{"compound": "aluminum nitride", "system": "molybdenum substituting for aluminum, charge +1, spin 1, about C3v symmetry, nucleus: Al with 4 N at 1.86 to 1.92 Å, 3.0 Å from the atom with the most spin, mean of 3 alike", "method": "DD-PBE0 on HSE06 geometries", "remark": "the isotropic part lacks core polarization", "²⁷Al Fermi contact coupling A_iso [MHz]": 15.4, "²⁷Al anisotropic hyperfine constant b (A∥ = a + 2b) [MHz]": 1.04}